{"formula": "gaseous Ta(NEt)Br3", "case": "name: tribromo(ethylimido)tantalum", "xc": "binary-encounter-Bethe (BEB) theory on G0W0 levels//ωB97X-D3(BJ)", "remark": "not checked against measurements", "total electron-impact ionization cross section Q_ion(70 eV) [Å²]": 25.1, "total electron-impact ionization cross section Q_ion(100 eV) [Å²]": 23.9, "total electron-impact ionization cross section Q_ion(200 eV) [Å²]": 18.3, "total electron-impact ionization cross section Q_ion(500 eV) [Å²]": 10.5, "total electron-impact ionization cross section Q_ion(1000 eV) [Å²]": 6.27}
{"formula": "gaseous Sc(SiH3)3", "case": "name: tris(silyl)scandium", "xc": "binary-encounter-Bethe (BEB) theory on G0W0 levels//ωB97X-D3(BJ)", "remark": "not checked against measurements", "total electron-impact ionization cross section Q_ion(70 eV) [Å²]": 19.1, "total electron-impact ionization cross section Q_ion(100 eV) [Å²]": 17.6, "total electron-impact ionization cross section Q_ion(200 eV) [Å²]": 12.9, "total electron-impact ionization cross section Q_ion(500 eV) [Å²]": 7.12, "total electron-impact ionization cross section Q_ion(1000 eV) [Å²]": 4.21}
{"formula": "gaseous WCl5(thf)", "case": "name: pentachloro(tetrahydrofuran)tungsten", "xc": "binary-encounter-Bethe (BEB) theory on Hartree-Fock orbitals with an ωB97M-V threshold", "remark": "not checked against measurements; its ionization threshold is unsure", "total electron-impact ionization cross section Q_ion(70 eV) [Å²]": 29.6, "total electron-impact ionization cross section Q_ion(100 eV) [Å²]": 28.9, "total electron-impact ionization cross section Q_ion(200 eV) [Å²]": 23.0, "total electron-impact ionization cross section Q_ion(500 eV) [Å²]": 13.5, "total electron-impact ionization cross section Q_ion(1000 eV) [Å²]": 8.17}
{"formula": "gaseous MgCp(iPr)", "case": "name: (cyclopentadienyl)(isopropyl)magnesium", "xc": "binary-encounter-Bethe (BEB) theory on Hartree-Fock orbitals with an ωB97M-V threshold", "remark": "not checked against measurements", "total electron-impact ionization cross section Q_ion(70 eV) [Å²]": 22.1, "total electron-impact ionization cross section Q_ion(100 eV) [Å²]": 21.2, "total electron-impact ionization cross section Q_ion(200 eV) [Å²]": 16.5, "total electron-impact ionization cross section Q_ion(500 eV) [Å²]": 9.52, "total electron-impact ionization cross section Q_ion(1000 eV) [Å²]": 5.73}
{"formula": "gaseous SbMe2(tBu)", "case": "name: (tert-butyl)dimethylantimony", "xc": "binary-encounter-Bethe (BEB) theory on Hartree-Fock orbitals with an ωB97M-V threshold", "remark": "not checked against measurements", "total electron-impact ionization cross section Q_ion(70 eV) [Å²]": 21.3, "total electron-impact ionization cross section Q_ion(100 eV) [Å²]": 20.4, "total electron-impact ionization cross section Q_ion(200 eV) [Å²]": 15.7, "total electron-impact ionization cross section Q_ion(500 eV) [Å²]": 9.04, "total electron-impact ionization cross section Q_ion(1000 eV) [Å²]": 5.43}
{"formula": "gaseous GeCl2(py)", "case": "name: dichloro(pyridine)germanium", "xc": "binary-encounter-Bethe (BEB) theory on G0W0 levels//ωB97X-D3(BJ)", "remark": "not checked against measurements", "total electron-impact ionization cross section Q_ion(70 eV) [Å²]": 24.1, "total electron-impact ionization cross section Q_ion(100 eV) [Å²]": 23.0, "total electron-impact ionization cross section Q_ion(200 eV) [Å²]": 17.8, "total electron-impact ionization cross section Q_ion(500 eV) [Å²]": 10.2, "total electron-impact ionization cross section Q_ion(1000 eV) [Å²]": 6.14}
{"formula": "gaseous AlCl2(NHtBu)", "case": "name: (tert-butylamido)dichloroaluminium", "xc": "binary-encounter-Bethe (BEB) theory on G0W0 levels//ωB97X-D3(BJ)", "remark": "not checked against measurements", "total electron-impact ionization cross section Q_ion(70 eV) [Å²]": 23.2, "total electron-impact ionization cross section Q_ion(100 eV) [Å²]": 22.4, "total electron-impact ionization cross section Q_ion(200 eV) [Å²]": 17.4, "total electron-impact ionization cross section Q_ion(500 eV) [Å²]": 10.1, "total electron-impact ionization cross section Q_ion(1000 eV) [Å²]": 6.05}
{"formula": "gaseous WOCl4(PMe3)", "case": "name: tetrachlorooxo(trimethylphosphine)tungsten", "xc": "binary-encounter-Bethe (BEB) theory on G0W0 levels//ωB97X-D3(BJ)", "remark": "not checked against measurements", "total electron-impact ionization cross section Q_ion(70 eV) [Å²]": 33.5, "total electron-impact ionization cross section Q_ion(100 eV) [Å²]": 32.2, "total electron-impact ionization cross section Q_ion(200 eV) [Å²]": 25.1, "total electron-impact ionization cross section Q_ion(500 eV) [Å²]": 14.5, "total electron-impact ionization cross section Q_ion(1000 eV) [Å²]": 8.72}
{"formula": "gaseous AlMe2(OPh)", "case": "name: dimethyl(phenoxo)aluminium", "xc": "binary-encounter-Bethe (BEB) theory on G0W0 levels//ωB97X-D3(BJ)", "remark": "not checked against measurements", "total electron-impact ionization cross section Q_ion(70 eV) [Å²]": 25.2, "total electron-impact ionization cross section Q_ion(100 eV) [Å²]": 24.3, "total electron-impact ionization cross section Q_ion(200 eV) [Å²]": 19.1, "total electron-impact ionization cross section Q_ion(500 eV) [Å²]": 11.1, "total electron-impact ionization cross section Q_ion(1000 eV) [Å²]": 6.74}
{"formula": "gaseous Ge(O)Me2", "case": "name: dimethyloxogermanium", "xc": "binary-encounter-Bethe (BEB) theory on G0W0 levels//ωB97X-D3(BJ)", "remark": "not checked against measurements", "total electron-impact ionization cross section Q_ion(70 eV) [Å²]": 11.5, "total electron-impact ionization cross section Q_ion(100 eV) [Å²]": 11.2, "total electron-impact ionization cross section Q_ion(200 eV) [Å²]": 8.84, "total electron-impact ionization cross section Q_ion(500 eV) [Å²]": 5.17, "total electron-impact ionization cross section Q_ion(1000 eV) [Å²]": 3.13}
{"formula": "gaseous SnH3(NHtBu)", "case": "name: (tert-butylamido)trihydridotin", "xc": "binary-encounter-Bethe (BEB) theory on G0W0 levels//ωB97X-D3(BJ)", "remark": "not checked against measurements", "total electron-impact ionization cross section Q_ion(70 eV) [Å²]": 19.6, "total electron-impact ionization cross section Q_ion(100 eV) [Å²]": 18.8, "total electron-impact ionization cross section Q_ion(200 eV) [Å²]": 14.5, "total electron-impact ionization cross section Q_ion(500 eV) [Å²]": 8.34, "total electron-impact ionization cross section Q_ion(1000 eV) [Å²]": 5.01}
{"formula": "gaseous SiCl2(OSiH3)", "case": "name: dichloro(siloxo)silicon", "xc": "binary-encounter-Bethe (BEB) theory on G0W0 levels//ωB97X-D3(BJ)", "remark": "not checked against measurements", "total electron-impact ionization cross section Q_ion(70 eV) [Å²]": 15.2, "total electron-impact ionization cross section Q_ion(100 eV) [Å²]": 14.5, "total electron-impact ionization cross section Q_ion(200 eV) [Å²]": 11.3, "total electron-impact ionization cross section Q_ion(500 eV) [Å²]": 6.47, "total electron-impact ionization cross section Q_ion(1000 eV) [Å²]": 3.88}
{"formula": "gaseous AsFBr", "case": "name: bromofluoroarsenic", "xc": "binary-encounter-Bethe (BEB) theory on G0W0 levels//ωB97X-D3(BJ)", "remark": "not checked against measurements", "total electron-impact ionization cross section Q_ion(70 eV) [Å²]": 8.85, "total electron-impact ionization cross section Q_ion(100 eV) [Å²]": 8.50, "total electron-impact ionization cross section Q_ion(200 eV) [Å²]": 6.66, "total electron-impact ionization cross section Q_ion(500 eV) [Å²]": 3.89, "total electron-impact ionization cross section Q_ion(1000 eV) [Å²]": 2.35}
{"formula": "gaseous SnMe3(OiPr)", "case": "name: isopropoxotrimethyltin", "xc": "binary-encounter-Bethe (BEB) theory on G0W0 levels//ωB97X-D3(BJ)", "remark": "not checked against measurements", "total electron-impact ionization cross section Q_ion(70 eV) [Å²]": 24.6, "total electron-impact ionization cross section Q_ion(100 eV) [Å²]": 23.7, "total electron-impact ionization cross section Q_ion(200 eV) [Å²]": 18.6, "total electron-impact ionization cross section Q_ion(500 eV) [Å²]": 10.8, "total electron-impact ionization cross section Q_ion(1000 eV) [Å²]": 6.50}
{"formula": "gaseous TiF(OH)2", "case": "name: fluorodihydroxotitanium", "xc": "binary-encounter-Bethe (BEB) theory on G0W0 levels//ωB97X-D3(BJ)", "remark": "not checked against measurements", "total electron-impact ionization cross section Q_ion(70 eV) [Å²]": 8.76, "total electron-impact ionization cross section Q_ion(100 eV) [Å²]": 9.04, "total electron-impact ionization cross section Q_ion(200 eV) [Å²]": 7.89, "total electron-impact ionization cross section Q_ion(500 eV) [Å²]": 5.02, "total electron-impact ionization cross section Q_ion(1000 eV) [Å²]": 3.14}
{"formula": "gaseous MoSF3", "case": "name: trifluorosulfidomolybdenum", "xc": "binary-encounter-Bethe (BEB) theory on G0W0 levels//ωB97X-D3(BJ)", "remark": "not checked against measurements", "total electron-impact ionization cross section Q_ion(70 eV) [Å²]": 11.0, "total electron-impact ionization cross section Q_ion(100 eV) [Å²]": 11.3, "total electron-impact ionization cross section Q_ion(200 eV) [Å²]": 9.66, "total electron-impact ionization cross section Q_ion(500 eV) [Å²]": 6.08, "total electron-impact ionization cross section Q_ion(1000 eV) [Å²]": 3.79}